{"formula": "MnCo2Ga4", "sg": "P4/mmm, #123", "xc": "r²SCAN", "shear modulus [GPa]": 67, "Young's modulus [GPa]": 166}
{"formula": "AgTe5", "sg": "Cmcm, #63", "xc": "r2SCAN+D4", "shear modulus [GPa]": 12, "Young's modulus [GPa]": 34}
{"formula": "CrV2O5", "sg": "Cc, #9", "xc": "r2SCAN+U", "shear modulus [GPa]": 98, "Young's modulus [GPa]": 256}
{"formula": "MnFe6Al5", "sg": "Cmmm", "xc": "r²SCAN", "shear modulus [GPa]": 59, "Young's modulus [GPa]": 147}
{"formula": "Ti4AgC3", "sg": "P6_3/mmc, #194", "xc": "r²SCAN", "shear modulus [GPa]": 88, "Young's modulus [GPa]": 224}
{"formula": "CaSnN2", "sg": "Pna21", "xc": "r2SCAN+rVV10", "shear modulus [GPa]": 34, "Young's modulus [GPa]": 92}
{"formula": "Ca3Cu2O5", "sg": "Immm", "xc": "r2SCAN+rVV10", "shear modulus [GPa]": 74, "Young's modulus [GPa]": 188}
{"formula": "V6NiGe", "sg": "Pm-3", "xc": "r²SCAN", "shear modulus [GPa]": 97, "Young's modulus [GPa]": 251}
{"formula": "CaSc5Pd6", "sg": "P4/mmm, #123", "xc": "r²SCAN", "shear modulus [GPa]": 37, "Young's modulus [GPa]": 98}
{"formula": "Ag2Ga2Se3S", "sg": "C2, #5", "xc": "r²SCAN", "shear modulus [GPa]": 18, "Young's modulus [GPa]": 48}
{"formula": "K2Th2Se5", "sg": "Cmce", "xc": "r2SCAN+rVV10", "shear modulus [GPa]": 21, "Young's modulus [GPa]": 54}
{"formula": "Hf2GaC", "sg": "P6_3/mmc, #194", "xc": "PBEsol", "shear modulus [GPa]": 108, "Young's modulus [GPa]": 261}
{"formula": "NaGeAs", "sg": "P63mc", "xc": "r²SCAN", "shear modulus [GPa]": 26, "Young's modulus [GPa]": 64}
{"formula": "Cs12Au6Sn", "sg": "Im-3", "xc": "r²SCAN", "shear modulus [GPa]": 2, "Young's modulus [GPa]": 5}
{"formula": "K5BrCl4", "sg": "R-3m, #166", "xc": "r²SCAN", "shear modulus [GPa]": 10, "Young's modulus [GPa]": 26}
{"formula": "Bi6IrO12", "sg": "R-3, #148", "xc": "r²SCAN", "shear modulus [GPa]": 26, "Young's modulus [GPa]": 71}
{"formula": "La8Bi3Sb3", "sg": "C2, #5", "xc": "r²SCAN", "shear modulus [GPa]": 27, "Young's modulus [GPa]": 68}
{"formula": "RbGd2CuSe4", "sg": "Cmcm, #63", "xc": "r²SCAN", "shear modulus [GPa]": 27, "Young's modulus [GPa]": 68}
{"formula": "BiGeTe3", "sg": "P-31m, #162", "xc": "r2SCAN+D4", "shear modulus [GPa]": 12, "Young's modulus [GPa]": 30}
{"formula": "Ti3Rh2", "sg": "P4/mmm, #123", "xc": "r²SCAN", "shear modulus [GPa]": 37, "Young's modulus [GPa]": 105}
{"formula": "6H-BaFeO3", "xc": "r2SCAN+rVV10", "shear modulus [GPa]": 83, "Young's modulus [GPa]": 210}
{"formula": "FeGe", "sg": "C2/m", "xc": "r²SCAN", "shear modulus [GPa]": 67, "Young's modulus [GPa]": 168}
{"formula": "HgNi2Se3", "sg": "P-3m1, #164", "xc": "r2SCAN+rVV10", "shear modulus [GPa]": 27, "Young's modulus [GPa]": 71}
{"formula": "Fe3Al3Ge2", "sg": "P-1, #2", "xc": "r²SCAN", "shear modulus [GPa]": 69, "Young's modulus [GPa]": 171}
{"formula": "Mo2GaC MAX phase", "sg": "P63/mmc", "xc": "PBEsol", "shear modulus [GPa]": 106, "Young's modulus [GPa]": 272}
{"formula": "Sc5Cu2", "sg": "C2/c, #15", "xc": "r²SCAN", "shear modulus [GPa]": 28, "Young's modulus [GPa]": 74}
{"formula": "Y4PtS2", "sg": "Cmcm", "xc": "r²SCAN", "shear modulus [GPa]": 45, "Young's modulus [GPa]": 113}
{"formula": "LaAu5Cd", "sg": "I-4m2, #119", "xc": "r²SCAN", "shear modulus [GPa]": 25, "Young's modulus [GPa]": 70}
{"formula": "Zr2Co2Al", "sg": "Immm, #71", "xc": "r²SCAN", "shear modulus [GPa]": 50, "Young's modulus [GPa]": 135}
{"formula": "Ti7Ta8VC16", "sg": "P-1, #2", "xc": "r²SCAN", "shear modulus [GPa]": 222, "Young's modulus [GPa]": 533}
{"formula": "BaS4O13", "sg": "C2/c, #15", "xc": "r²SCAN", "shear modulus [GPa]": 12, "Young's modulus [GPa]": 31}
{"formula": "delafossite CuRhO2", "sg": "R-3m", "xc": "r²SCAN", "shear modulus [GPa]": 49, "Young's modulus [GPa]": 134}